DFT results

Calculations on Cd on Ga's site next to a vacancy of Ga in zinc-blende GaP (F-43m) (in its lowest form at each charge) with DD-r²SCAN (remark: not checked against measurements) yield an Ω_rel for q = -2 with E_F at the valence-band maximum of -10.6 Å^3, a relaxation volume of the defect with charge -2, electron chemical potential at the CBM of -4.9 Å^3, a lower bound over defect orientations of the formation energy change per unit tensile biaxial strain in the (001) plane, charge -2, Fermi level at VBM of 4 meV/%, a maximum dE_f/dε over defect orientations for biaxial tensile strain in the (001) plane, q = -2, E_F at the VBM of 199 meV/%, a rate of change of the formation energy with uniaxial-stress tensile strain along [110], q = -2, Fermi energy at the valence band edge, lowest value over orientations of -26 meV/% and a maximum strain derivative of the defect formation energy over orientations, uniaxial tension along [110], charge state -2, Fermi level at the VBM of 221 meV/%. Calculations on a C atom (in C2H3O2; bonded to 3 H and C) of reacted acetic acid (split into C2H3O2 (on Hf) and H (on O)) on pristine surface of amorphous HfO2 (adsorption density 0.84 nm⁻²) with r²SCAN ΔSCF on r²SCAN+rVV10 geometries (remark: not checked against measurements; one small patch, and a learned potential made the glass; other products may be lower) yield a chemical shift ΔE_b of the carbon 1s binding energy relative to carbon bonded to 3 hydrogen atoms and to carbon in AcOH vapour of -1.03 eV, an initial-state C 1s CLS vs. C with 3 H and one C as nearest neighbors in AcOH vapor of 0.06 eV and a C 1s final-state shift vs. C with 3 H and one C as nearest neighbors in AcOH vapor of -1.09 eV. Calculations on a surface Ga atom (bonded to 3 O, and to N of the adsorbate; 1.2 Å below the adsorbate-free surface's top heavy atom) beside intact adsorbed Ga(NMe2)3 on non-crystalline InGaZnO4 carrying 6.9 OH per nm² of surface (adsorption density 0.86 nm⁻²) with PBEsol ΔSCF on r²SCAN+rVV10 geometries (remark: its lab check passed, but had no case like this; one small patch, and a learned potential made the glass; the surface is metastable, as it has a lower form; its calibration, in a metal, may not carry over; a bond of the surface opens) yield a binding energy E_b of the gallium 2p3/2 level with respect to the vacuum level of the surface without adsorbates (calibrated to one measured line) of 1121.96 eV. With ωB97X-D3(BJ), we obtain for the gas-phase abstraction Al(CH3)2Cl + GeH3 → Al(CH3)2 + GeH3Cl a ΔS_r(T = 298 K, P = 1 bar) of -4.2 J/(mol K) and a ΔZPE_rxn of 4.8 kJ/mol.